formula; symmetry; case; theory; remark; result
MgLaCu2; -; (10-10) film, ≈8 Å thick, Cu → Au substitution at the outermost Cu sites; HSE06 hybrid DFT; -; workfunction 3.32 eV
orthorhombic In5Ga2P5As2; Imm2; Sb_{As} defect (next to 4 In), on 1 of 4 sublattice sites; PBEsol+D3(BJ); -; "calculated maximum bandgap in the neighbourhood of the Fermi energy 0.219 eV; calculated energy gap between occupied and unoccupied states 0.219 eV"
monoclinic Al2GaP3; C2/m; -; PET-OMAD-S (machine-learned potential); -; atomic volume 16.1 Å3/atom
tetragonal LaSc5Zn4; P4/mmm; (1 0 1) slab, 13.1-Å-thick slab; DFT-LDA; -; electronic density of states near the Fermi level (within about 0.2 eV) 1.251 states/eV per atom
Na2LiRhH6; P-3m1; neutral Li-on-Na antisite, 60-atom cell, from the pure elements; r2SCAN meta-GGA; -; ΔEf 0.01 eV
monoclinic InGaTe3; C2; -; HSE06 hybrid DFT; -; atomic volume 35.1 Å3/atom
orthorhombic Hf2TiN; Immm; (0 1 0) slab, 10.2-Å-thick slab; HSE12s; doubtful: it includes the strain energy of another functional's geometry; surface energy σ 2.07 J/m^2
orthorhombic Ge3Si; Pmc21; Ga_{Ge} defect (site 3 of 3), on 1 of 24 sublattice sites; HSE06 hybrid DFT; doubtful: it includes the strain energy of another functional's geometry; ΔE_sub 0.48 eV
In3Ga5P7As; Pmm2; neutral In vacancy (site 1 of 3), 32-atom cell; DFT (PBEsol); doubtful; "cell spin magnetic moment 0.302 μ_B; largest local spin magnetic moment μ_spin 0.030 μ_B"
Co2Ni3Ru; P4/mmm; -; DFT (PBEsol); -; calculated band gap 0.00 eV
orthorhombic NbVW; Imma; -; SOGGA11; -; electronic density of states near the Fermi level (within about 0.4 eV) 0.605 states/eV per atom
rhombohedral BiFeO3; R3c; Pt substituting for Fe, 1 in 8; r2SCAN meta-GGA; -; "cell spin magnetic moment 4 μ_B; largest local spin magnetic moment μ_spin 3.881 μ_B"
orthorhombic NaSr2Pb2B3N6; Fmmm; -; r2SCAN meta-GGA; -; heat of formation -0.72 eV/atom
orthorhombic Cu2ZnGeS2Te2; Fmm2; -; DFT-LDA; -; electronic density of states near the Fermi level (within about 0.4 eV) 0.169 states/eV per atom
rhombohedral Ta2Co3Au2; R-3m; Co_{i} (q = 0) defect, 28-atom supercell, referenced to the pure elements; r²SCAN+rVV10; doubtful: it includes the strain energy of another functional's geometry; ΔEf -0.85 eV
tetragonal Ag3Sn; I4/mmm; Zn_{Ag} defect (site 1 of 2), on 1 of 24 sublattice sites; r²SCAN+SOC; -; electronic density of states near the Fermi level (within about 0.4 eV) 0.283 states/eV per atom